Relaxed structures from a DFT study of Ti on Si's site next to interstitial O in SiC (P63mc)

They can include metastable forms and reference structures, such as a clean host or a free molecule. Learned potentials proposed many of the starting structures, and made any amorphous part.

A periodic cell (C200OSi199Ti), relaxed in DD-r2SCAN (15.1% exact exchange):
401
Lattice="15.3472 0 0 -7.6736 13.2911 0 0 0 20.0951" pbc="T T T"
Si 6.138 0 0
Si 3.073 5.319 -0.002
Si 6.14 5.318 0.001
Si 9.205 5.318 -0.002
Si 4.606 7.976 0.001
Si 7.673 7.975 0
Si 10.74 7.976 0
Si -3.071 10.633 0.001
Si -0.001 10.633 0
Si 6.138 10.631 -0.002
Si 9.207 10.631 0
C 6.136 -0.001 1.884
C 1.535 2.657 1.872
C 4.604 2.659 1.88
C 7.668 2.658 1.881
C 10.729 2.659 1.865
C 13.804 2.654 1.868
C -0.002 5.319 1.872
C 3.071 5.318 1.88
C 6.137 5.317 1.885
C 9.203 5.317 1.882
C 12.27 5.319 1.872
C -1.539 7.977 1.878
C 1.535 7.975 1.88
C 4.603 7.974 1.885
C 7.671 7.974 1.884
C 10.739 7.975 1.883
C -3.072 10.632 1.885
C -0.003 10.632 1.884
C 3.066 10.629 1.881
C 6.136 10.63 1.882
C 9.206 10.63 1.883
C -4.605 13.287 1.878
C 1.529 13.289 1.878
C 4.598 13.28 1.865
C 7.671 13.284 1.872
Si -0.002 1.766 2.483
Si 3.073 1.767 2.495
Si 6.135 1.771 2.51
Si 9.199 1.769 2.503
Si 12.256 1.76 2.471
Si -1.542 4.433 2.483
Si 1.535 4.431 2.492
Si 4.603 4.43 2.511
Si 7.67 4.43 2.512
Si 10.737 4.429 2.502
Si -3.073 7.09 2.506
Si -0.003 7.095 2.495
Si 3.068 7.088 2.511
Si 6.137 7.088 2.513
Si 9.205 7.088 2.512
Si -4.607 9.746 2.512
Si -1.538 9.746 2.512
Si 1.531 9.745 2.51
Si 4.601 9.745 2.512
Si 7.671 9.746 2.512
Si -6.141 12.402 2.506
Si -3.072 12.403 2.512
Si -0.005 12.403 2.51
Si 3.062 12.4 2.503
Si 6.134 12.402 2.502
C 12.233 1.747 4.338
C -0.006 1.766 4.364
C 3.077 1.763 4.38
C 6.132 1.77 4.4
C 9.191 1.766 4.39
C -1.544 4.43 4.364
C 1.534 4.431 4.379
C 4.6 4.429 4.403
C 7.669 4.429 4.402
C 10.738 4.427 4.393
C -3.073 7.089 4.395
C -0.005 7.101 4.38
C 3.066 7.087 4.403
C 6.136 7.088 4.404
C 9.205 7.087 4.402
C -4.608 9.746 4.402
C -1.54 9.745 4.402
C 1.529 9.743 4.4
C 4.6 9.745 4.402
C 7.67 9.746 4.402
C -6.141 12.402 4.395
C -3.074 12.402 4.402
C -0.008 12.401 4.4
C 3.055 12.394 4.39
C 6.132 12.403 4.393
Si 13.758 2.628 4.908
Si 1.548 2.646 4.962
Si 10.724 2.649 5
Si 4.601 2.656 5.021
Si 7.665 2.655 5.02
Si -0.005 5.335 4.962
Si 3.066 5.315 5.021
Si 6.136 5.316 5.024
Si 9.205 5.314 5.021
Si 12.274 5.317 5.006
Si -1.54 7.974 5.02
Si 1.531 7.974 5.021
Si 4.601 7.974 5.024
Si 7.671 7.974 5.024
Si 10.74 7.974 5.022
Si -3.074 10.631 5.024
Si -0.005 10.63 5.023
Si 3.062 10.628 5.02
Si 6.135 10.632 5.021
Si 9.205 10.632 5.022
Si -4.608 13.287 5.02
Si -1.541 13.289 5.023
Si 1.525 13.286 5.017
Si 4.586 13.281 5
Si 7.671 13.289 5.006
C 13.728 2.61 6.738
C 1.54 2.655 6.847
C -0.001 5.323 6.847
C 0.002 0 6.89
C 3.061 0.005 6.908
C 10.718 2.647 6.882
C 4.593 2.657 6.906
C 7.662 2.655 6.903
C -3.069 5.319 6.89
C 3.065 5.314 6.912
C 6.136 5.315 6.909
C 9.207 5.314 6.906
C -4.605 7.974 6.905
C -1.535 7.966 6.908
C 1.528 7.967 6.906
C 4.601 7.973 6.909
C 7.672 7.975 6.908
C -6.14 10.633 6.905
C -3.073 10.632 6.909
C -0.006 10.629 6.907
C 3.06 10.625 6.903
C 6.136 10.634 6.906
C -1.542 13.289 6.907
C 1.524 13.286 6.902
C 4.582 13.276 6.882
Si -0.06 3.511 7.145
Si 1.523 0.898 7.532
Si 4.599 0.886 7.537
Si 7.667 0.884 7.535
Si 10.732 0.881 7.524
Si 13.794 0.862 7.488
Si 3.06 3.545 7.538
Si 6.132 3.543 7.536
Si 9.197 3.54 7.531
Si 12.247 3.541 7.488
Si -1.531 6.188 7.532
Si 1.53 6.195 7.538
Si 4.603 6.203 7.54
Si 7.673 6.202 7.537
Si 10.743 6.203 7.535
Si -3.07 8.857 7.537
Si -0.003 8.858 7.537
Si 3.064 8.857 7.536
Si 6.138 8.861 7.537
Si 9.208 8.861 7.536
Si -4.608 11.521 7.537
Si -1.538 11.518 7.537
Si 1.529 11.515 7.535
Si 4.594 11.512 7.531
Si 7.673 11.52 7.535
O -0.439 3.291 8.696
C 13.801 0.753 9.362
C 1.534 0.91 9.434
C 4.607 0.887 9.429
C 7.67 0.885 9.426
C 10.736 0.883 9.418
C 3.104 3.544 9.436
C 6.144 3.547 9.427
C 9.183 3.544 9.423
C 12.156 3.601 9.362
C -1.515 6.191 9.434
C 1.551 6.234 9.436
C 4.609 6.206 9.43
C 7.676 6.206 9.426
C 10.74 6.221 9.426
C -3.066 8.861 9.429
C 0.002 8.864 9.429
C 3.074 8.865 9.427
C 6.142 8.862 9.426
C 9.211 8.863 9.426
C -4.603 11.523 9.429
C -1.535 11.52 9.428
C 1.532 11.517 9.426
C 4.591 11.498 9.423
C 7.687 11.508 9.426
C 0.168 3.642 9.9
Si 7.668 2.657 10.049
Si 10.713 2.66 10.04
Si 6.144 5.319 10.049
Si 9.209 5.318 10.045
Si 12.27 5.325 10.044
Si -4.605 7.982 10.05
Si 4.608 7.979 10.049
Si 7.677 7.977 10.047
Si -6.134 10.63 10.05
Si -3.067 10.635 10.049
Si 3.065 10.629 10.049
Si 6.141 10.634 10.045
Si 1.531 13.289 10.046
Si 4.59 13.265 10.04
Si 7.677 13.281 10.044
Si 3.073 0.003 10.054
Si 6.14 -0.001 10.05
Ti 13.766 2.632 10.06
Si 4.627 2.658 10.055
Si 3.078 5.322 10.056
Si -1.53 7.977 10.054
Si 1.545 7.996 10.055
Si -0.001 10.635 10.05
Si 1.649 2.637 10.184
Si 0.038 5.428 10.184
C 0.006 0.01 11.935
C 3.077 0.004 11.941
C 6.143 0.002 11.935
C 9.211 0.002 11.932
C 12.279 0.003 11.932
C 4.619 2.658 11.943
C 7.679 2.659 11.933
C 10.746 2.659 11.932
C -3.058 5.318 11.935
C 3.078 5.322 11.943
C 6.145 5.319 11.934
C 9.215 5.318 11.931
C -4.599 7.978 11.934
C -1.528 7.981 11.941
C 1.542 7.989 11.943
C 4.609 7.98 11.934
C 7.678 7.978 11.931
C -6.134 10.636 11.934
C -3.066 10.635 11.934
C 0.003 10.637 11.935
C 3.072 10.638 11.933
C 6.143 10.639 11.931
C 1.591 2.65 12.037
C 0.021 5.37 12.037
C -1.527 2.663 12.087
Si 0.017 1.779 12.604
Si 3.106 1.764 12.615
Si 6.15 1.774 12.567
Si 9.213 1.775 12.561
Si 12.276 1.772 12.591
Si -1.521 4.443 12.604
Si 1.556 4.443 12.61
Si 4.614 4.432 12.568
Si 7.681 4.432 12.56
Si 10.751 4.432 12.561
Si -3.064 7.092 12.565
Si 0.01 7.126 12.615
Si 3.076 7.097 12.568
Si 6.144 7.092 12.561
Si 9.213 7.091 12.56
Si -4.601 9.75 12.563
Si -1.533 9.753 12.565
Si 1.541 9.757 12.567
Si 4.609 9.753 12.56
Si 7.678 9.751 12.56
Si -6.134 12.409 12.565
Si -3.064 12.405 12.565
Si 0.004 12.408 12.562
Si 3.073 12.409 12.561
Si 6.144 12.413 12.561
C 0.018 1.767 14.488
C 3.093 1.766 14.489
C 6.147 1.773 14.456
C 9.211 1.775 14.452
C 12.27 1.769 14.477
C -1.53 4.449 14.488
C 1.544 4.437 14.487
C 4.61 4.432 14.459
C 7.678 4.433 14.451
C 10.749 4.433 14.453
C -3.065 7.094 14.456
C 0.006 7.113 14.489
C 3.073 7.094 14.459
C 6.143 7.091 14.451
C 9.212 7.091 14.45
C -4.601 9.75 14.453
C 7.677 9.75 14.45
C -1.532 9.752 14.455
C 1.539 9.754 14.456
C 4.608 9.751 14.451
C -6.133 12.407 14.456
C -3.064 12.405 14.455
C 0.004 12.408 14.452
C 3.072 12.408 14.452
C 6.143 12.41 14.453
Si 0.007 -0.001 15.084
Si 6.144 0.001 15.075
Si 9.212 0.003 15.072
Si 12.279 0 15.08
Si -1.53 2.662 15.077
Si 1.549 2.657 15.094
Si 4.618 2.66 15.088
Si 7.679 2.661 15.073
Si 10.743 2.66 15.08
Si -3.067 5.324 15.084
Si 0.005 5.33 15.094
Si 3.079 5.322 15.087
Si 6.145 5.32 15.073
Si 9.213 5.319 15.071
Si -4.601 7.978 15.073
Si -1.535 7.985 15.087
Si 1.543 7.987 15.088
Si 4.609 7.979 15.073
Si 7.677 7.977 15.071
Si -6.135 10.635 15.073
Si -3.067 10.635 15.075
Si 0.003 10.637 15.075
Si 3.074 10.638 15.073
Si 6.143 10.637 15.071
Si -4.596 13.287 15.087
C 6.141 0.001 16.958
C 9.209 0.001 16.955
C -1.533 2.66 16.962
C 1.542 2.66 16.972
C 4.612 2.662 16.967
C 7.676 2.661 16.956
C 10.742 2.662 16.96
C -3.072 5.322 16.964
C 0.004 5.323 16.972
C 3.077 5.321 16.966
C 6.143 5.319 16.957
C 9.209 5.32 16.955
C -4.604 7.977 16.957
C -1.536 7.98 16.966
C 1.541 7.98 16.967
C 4.608 7.978 16.957
C 7.676 7.977 16.955
C -6.137 10.633 16.957
C -3.068 10.634 16.959
C 0.001 10.635 16.958
C 3.072 10.635 16.956
C 6.141 10.633 16.955
C -7.671 13.288 16.964
C -4.601 13.288 16.966
C 4.606 13.289 16.96
Si 1.537 0.885 17.589
Si 4.607 0.887 17.588
Si 7.675 0.888 17.584
Si 10.744 0.887 17.582
Si 13.814 0.886 17.584
Si 0.002 3.546 17.588
Si 3.075 3.548 17.591
Si 6.144 3.548 17.588
Si 9.208 3.548 17.583
Si 12.278 3.547 17.584
Si -1.535 6.206 17.589
Si 1.54 6.207 17.591
Si 4.61 6.207 17.588
Si 7.676 6.205 17.584
Si 10.741 6.206 17.586
Si -3.071 8.864 17.588
Si 0.002 8.864 17.588
Si 3.075 8.864 17.588
Si 6.142 8.862 17.584
Si 9.209 8.862 17.584
Si -4.603 11.517 17.588
Si -1.534 11.52 17.586
Si 1.537 11.52 17.584
Si 4.607 11.518 17.583
Si 7.675 11.517 17.586
C 1.535 0.884 19.475
C 4.604 0.887 19.476
C 7.672 0.887 19.473
C 10.741 0.885 19.47
C 13.811 0.884 19.47
C 0 3.545 19.474
C 3.072 3.547 19.477
C 6.14 3.547 19.475
C 9.203 3.548 19.47
C 12.274 3.546 19.47
C -1.537 6.205 19.475
C 1.538 6.205 19.477
C 4.607 6.205 19.476
C 7.673 6.204 19.474
C 10.739 6.205 19.473
C -3.073 8.862 19.476
C 0 8.862 19.476
C 3.072 8.861 19.475
C 6.139 8.86 19.474
C 9.207 8.861 19.474
C -4.605 11.517 19.476
C -1.536 11.519 19.476
C 1.534 11.518 19.473
C 4.604 11.514 19.47
C 7.673 11.515 19.473
Si 9.206 0 20.091
Si 1.536 2.658 20.087
Si 4.606 2.66 20.093
Si 7.672 2.66 20.093
Si 10.736 2.66 20.083
Si 13.809 2.657 20.083
Si 0 5.319 20.087
Si 12.273 5.318 20.087
Si -1.537 7.977 20.092
Si 1.537 7.977 20.093
Si 3.069 10.632 20.093
Si -4.604 13.289 20.092
Si 4.602 13.285 20.083
Si 7.672 13.287 20.087

A periodic cell (C200OSi199Ti, charge -2), relaxed in DD-r2SCAN (15.1% exact exchange):
401
Lattice="15.3472 0 0 -7.6736 13.2911 0 0 0 20.0951" pbc="T T T"
Si 3.068 0.001 0.008
Si 6.14 0.002 0
Si 9.209 0.002 0.002
Si 12.279 0.003 0.002
Si -0.002 5.314 0.002
Si 3.068 5.314 0.005
Si 6.14 5.317 -0.002
Si 9.208 5.317 -0.001
Si -1.536 7.973 0.002
Si 1.534 7.974 0.004
Si 4.605 7.974 0.004
Si 7.674 7.973 -0.002
Si -3.071 10.631 0
Si -0.001 10.634 0.005
Si 3.07 10.634 0.004
Si 6.14 10.635 0.005
C 4.624 2.671 1.845
C 13.791 2.671 1.845
C 9.207 10.609 1.845
C 3.069 0 1.896
C 6.146 0.004 1.874
C 9.21 0.001 1.882
C 12.277 0.003 1.88
C 15.334 0.006 1.853
C 1.523 2.667 1.853
C 7.676 2.661 1.879
C 10.739 2.661 1.878
C -0.003 5.316 1.88
C 3.068 5.314 1.884
C 6.142 5.319 1.878
C 9.208 5.317 1.88
C 12.273 5.319 1.878
C -1.535 7.972 1.882
C 1.534 7.974 1.884
C 4.604 7.975 1.884
C 7.673 7.97 1.878
C 10.742 7.971 1.879
C -3.069 10.625 1.874
C 0 10.633 1.886
C 3.07 10.634 1.884
C 6.14 10.635 1.884
Si -0.025 1.786 2.483
Si 3.079 1.813 2.477
Si 6.138 1.775 2.508
Si 9.208 1.774 2.513
Si 12.276 1.776 2.509
Si -1.539 4.43 2.509
Si 1.53 4.423 2.532
Si 4.608 4.432 2.512
Si 7.673 4.431 2.513
Si 10.742 4.431 2.512
Si -3.071 7.088 2.513
Si -0.001 7.083 2.517
Si 3.069 7.085 2.518
Si 6.14 7.088 2.513
Si 9.208 7.088 2.513
Si -4.607 9.746 2.508
Si -1.536 9.743 2.518
Si 1.536 9.746 2.516
Si 4.608 9.749 2.518
Si 7.674 9.743 2.512
Si -6.17 12.376 2.477
Si -3.052 12.395 2.52
Si 0.003 12.408 2.518
Si 3.073 12.408 2.517
Si 6.143 12.413 2.532
C -0.097 1.828 4.311
C 3.13 1.955 4.287
C -6.267 12.261 4.287
C 6.154 1.774 4.398
C 9.209 1.774 4.402
C 12.257 1.777 4.399
C -1.549 4.446 4.399
C 1.524 4.431 4.41
C 7.677 4.433 4.402
C 10.74 4.432 4.402
C 4.626 4.461 4.401
C -3.071 7.087 4.402
C 0.002 7.085 4.403
C 3.071 7.089 4.404
C 6.139 7.088 4.402
C 9.208 7.085 4.402
C -4.598 9.733 4.398
C -1.521 9.721 4.405
C 1.539 9.744 4.404
C 4.605 9.746 4.404
C 7.658 9.713 4.401
C -2.942 12.332 4.364
C 0.029 12.406 4.405
C 3.074 12.406 4.403
C 6.133 12.413 4.41
Ti 3.017 0.03 4.973
Si 9.221 0 5.024
Si 12.289 0 5.023
Si 4.623 2.687 5.012
Si 7.677 2.657 5.023
Si 10.739 2.658 5.023
Si 13.795 2.669 5.007
Si -3.071 5.32 5.023
Si 0.005 5.307 5.023
Si 3.059 5.305 5.022
Si 6.144 5.326 5.025
Si 9.209 5.316 5.023
Si -4.602 7.972 5.023
Si -1.528 7.964 5.024
Si 1.536 7.971 5.022
Si 4.603 7.975 5.023
Si 7.668 7.966 5.025
Si -3.053 10.621 5.022
Si 0.003 10.631 5.022
Si 3.073 10.634 5.022
Si 6.143 10.648 5.022
Si 9.193 10.602 5.012
Si -1.516 13.283 5.022
Si 0.061 0.051 5.065
Si 1.521 2.58 5.065
O 1.501 0.906 5.689
C 6.162 0 6.912
C 9.211 0.001 6.91
C 12.256 0.002 6.912
C -1.534 2.658 6.909
C 4.606 2.661 6.911
C 7.677 2.66 6.91
C 10.741 2.66 6.91
C -0.013 5.334 6.912
C 3.082 5.335 6.911
C 6.144 5.319 6.912
C 9.209 5.316 6.91
C 12.275 5.318 6.91
C -4.604 7.971 6.91
C -1.534 7.972 6.91
C 1.535 7.976 6.909
C 4.605 7.974 6.908
C 7.674 7.969 6.912
C -3.058 10.612 6.912
C 0.003 10.631 6.909
C 3.069 10.632 6.909
C 6.129 10.613 6.911
C 9.207 10.63 6.911
C 1.537 2.781 7.001
C 7.569 13.228 7.001
C -4.52 13.242 7.072
Si 1.533 0.887 7.45
Si 7.68 0.884 7.535
Si 10.739 0.885 7.536
Si 6.136 3.543 7.535
Si 9.209 3.544 7.536
Si 12.284 3.541 7.533
Si -1.536 6.206 7.536
Si 1.535 6.2 7.533
Si 4.606 6.208 7.533
Si 7.675 6.202 7.538
Si 10.743 6.202 7.536
Si -3.065 8.856 7.535
Si 0 8.86 7.533
Si 3.07 8.86 7.533
Si 6.135 8.857 7.533
Si 9.208 8.864 7.535
Si -1.535 11.519 7.534
Si 1.536 11.519 7.533
Si 4.607 11.521 7.533
Si 4.627 0.878 7.562
Si 13.791 0.876 7.557
Si -0.002 3.568 7.557
Si 3.073 3.57 7.558
Si -4.586 11.503 7.562
Si 7.654 11.503 7.558
C 1.53 0.889 9.429
C 7.679 0.887 9.431
C 10.741 0.887 9.431
C 13.799 0.895 9.45
C 6.144 3.548 9.431
C 9.209 3.545 9.429
C 12.274 3.546 9.429
C -0.014 3.551 9.45
C -1.536 6.204 9.431
C 1.535 6.201 9.43
C 4.606 6.205 9.429
C 7.675 6.202 9.43
C 10.743 6.202 9.429
C -3.067 8.856 9.431
C 0 8.86 9.428
C 3.07 8.861 9.427
C 6.138 8.858 9.429
C 9.208 8.854 9.431
C -1.536 11.52 9.432
C 1.535 11.519 9.428
C 4.606 11.519 9.43
C 4.624 0.899 9.457
C 3.084 3.551 9.451
C -4.605 11.495 9.457
C 7.676 11.503 9.451
Si 0.009 0.006 10.036
Si 3.061 0.005 10.027
Si 9.209 0.001 10.047
Si 1.534 2.648 10.036
Si 7.675 2.659 10.046
Si 10.743 2.659 10.045
Si -3.069 5.316 10.045
Si 6.139 5.317 10.046
Si 9.209 5.316 10.046
Si -4.604 7.974 10.046
Si -1.535 7.973 10.047
Si 1.535 7.973 10.045
Si 4.605 7.974 10.046
Si 7.674 7.974 10.046
Si -0.001 10.634 10.045
Si 3.071 10.634 10.045
Si 6.142 0.003 10.054
Si 12.278 0.003 10.052
Si 4.611 2.662 10.06
Si 13.808 2.661 10.056
Si -0.002 5.315 10.052
Si 3.072 5.315 10.052
Si -3.071 10.629 10.054
Si 6.141 10.631 10.052
Si 9.208 10.625 10.06
C 3.072 -0.001 11.931
C 1.535 2.661 11.935
C 4.608 2.661 11.945
C 7.674 2.658 11.934
C 10.743 2.658 11.933
C 13.809 2.66 11.942
C -3.07 5.317 11.933
C 0 5.32 11.939
C 3.07 5.321 11.939
C 6.139 5.317 11.934
C 9.208 5.316 11.933
C -4.604 7.974 11.934
C -1.533 7.975 11.934
C 1.535 7.976 11.933
C 4.603 7.975 11.934
C 7.673 7.974 11.934
C -3.065 10.63 11.941
C 0.001 10.632 11.934
C 3.069 10.632 11.933
C 6.135 10.63 11.939
C 9.208 10.628 11.945
C -1.53 13.289 11.941
C 1.535 13.289 11.934
C 4.601 13.289 11.939
C 7.671 13.289 11.935
Si 0.002 1.771 12.557
Si 3.068 1.77 12.556
Si 6.139 1.771 12.563
Si 9.208 1.771 12.558
Si 12.278 1.771 12.561
Si -1.534 4.431 12.561
Si 1.535 4.429 12.559
Si 4.603 4.431 12.563
Si 7.673 4.43 12.558
Si 10.744 4.43 12.558
Si -3.069 7.089 12.558
Si 0.001 7.089 12.561
Si 3.069 7.09 12.561
Si 6.138 7.089 12.559
Si 9.208 7.089 12.558
Si -4.603 9.747 12.563
Si -1.533 9.747 12.562
Si 1.535 9.747 12.559
Si 4.603 9.747 12.561
Si 7.672 9.747 12.563
Si -6.138 12.408 12.556
Si -3.071 12.406 12.558
Si 0.001 12.404 12.562
Si 3.069 12.404 12.561
Si 6.14 12.406 12.559
C -0.001 1.773 14.45
C 3.069 1.772 14.45
C 9.208 1.771 14.449
C 7.673 4.431 14.449
C 10.743 4.431 14.449
C -3.069 7.09 14.449
C 6.137 7.089 14.45
C 9.208 7.089 14.449
C -6.139 12.405 14.45
C 6.14 1.772 14.453
C 12.276 1.771 14.451
C -1.535 4.433 14.451
C 1.535 4.432 14.452
C 4.604 4.432 14.453
C 0.001 7.091 14.452
C 3.069 7.091 14.452
C -4.603 9.746 14.453
C -1.533 9.747 14.453
C 1.535 9.747 14.452
C 4.602 9.746 14.452
C 7.672 9.746 14.453
C -3.069 12.405 14.452
C 0.001 12.404 14.453
C 3.068 12.403 14.452
C 6.137 12.404 14.452
Si 0 0 15.068
Si 3.069 0 15.069
Si 6.139 -0.001 15.071
Si 9.208 -0.001 15.072
Si 12.277 -0.001 15.07
Si -1.535 2.658 15.067
Si 1.534 2.658 15.068
Si 4.603 2.658 15.069
Si 7.674 2.658 15.069
Si 10.742 2.657 15.069
Si -3.069 5.318 15.069
Si 0.001 5.318 15.07
Si 3.068 5.318 15.071
Si 6.138 5.318 15.07
Si 9.208 5.317 15.069
Si -4.603 7.975 15.069
Si -1.534 7.975 15.072
Si 1.535 7.976 15.073
Si 4.603 7.975 15.072
Si 7.672 7.975 15.07
Si -6.139 10.634 15.069
Si -3.069 10.634 15.071
Si 0.001 10.632 15.073
Si 3.069 10.633 15.073
Si 6.137 10.633 15.071
C 13.81 2.66 16.948
C -0.001 0 16.95
C 3.069 0 16.951
C 6.139 0 16.954
C 9.208 0 16.955
C 12.275 -0.001 16.952
C 1.534 2.659 16.95
C 4.605 2.659 16.952
C 7.675 2.658 16.95
C 10.741 2.658 16.95
C -3.071 5.319 16.95
C -0.001 5.319 16.952
C 3.069 5.319 16.953
C 6.139 5.319 16.951
C 9.208 5.317 16.952
C -4.604 7.974 16.95
C -1.535 7.975 16.955
C 1.534 7.975 16.957
C 4.604 7.975 16.956
C 7.672 7.974 16.951
C -6.139 10.632 16.952
C -3.069 10.633 16.954
C 0 10.633 16.957
C 3.069 10.633 16.957
C 6.137 10.632 16.953
Si 1.535 0.886 17.582
Si 4.603 0.885 17.583
Si 7.674 0.887 17.583
Si 10.743 0.887 17.584
Si 13.81 0.887 17.578
Si -0.002 3.546 17.578
Si 3.069 3.546 17.58
Si 6.141 3.546 17.577
Si 9.208 3.545 17.582
Si 12.274 3.546 17.577
Si -1.535 6.203 17.584
Si 1.534 6.203 17.586
Si 4.603 6.203 17.585
Si 7.673 6.203 17.582
Si 10.742 6.203 17.582
Si -3.07 8.86 17.583
Si 0 8.861 17.587
Si 3.069 8.861 17.587
Si 6.138 8.861 17.585
Si 9.208 8.858 17.577
Si -4.604 11.52 17.583
Si -1.535 11.519 17.586
Si 1.534 11.519 17.587
Si 4.604 11.52 17.586
Si 7.672 11.519 17.58
C 1.534 0.886 19.466
C 4.604 0.886 19.469
C 7.675 0.888 19.469
C 10.742 0.887 19.471
C 13.806 0.889 19.459
C -0.006 3.548 19.459
C 3.07 3.547 19.463
C 6.146 3.549 19.459
C 9.207 3.546 19.469
C 12.269 3.55 19.458
C -1.536 6.203 19.471
C 1.534 6.203 19.473
C 4.604 6.203 19.473
C 7.674 6.203 19.469
C 10.741 6.203 19.469
C -3.07 8.859 19.469
C -0.001 8.861 19.475
C 3.069 8.861 19.475
C 6.138 8.861 19.473
C 9.208 8.853 19.459
C -4.604 11.519 19.468
C -1.534 11.519 19.472
C 1.534 11.519 19.475
C 4.604 11.52 19.473
C 7.672 11.517 19.463
Si 15.34 0.003 20.085
Si 1.529 2.663 20.085
Si 4.612 2.664 20.079
Si 7.674 2.66 20.093
Si 10.741 2.661 20.093
Si 13.802 2.665 20.078
Si 12.275 5.317 20.093
Si 10.741 7.973 20.093
Si 9.207 10.623 20.079
